formula; symmetry; functional; result
triclinic Sc(C2H3O3N2)(OH)F; P-1; HSE06; average volume per atom 14.9 Å³/atom
LaAl2N3; Cmc21; r2SCAN+rVV10; "D_calc 4.96 g/cm^3; decomposition energy (negative if stable) 48 meV per atom; cohesive energy 5.97 eV atom⁻¹"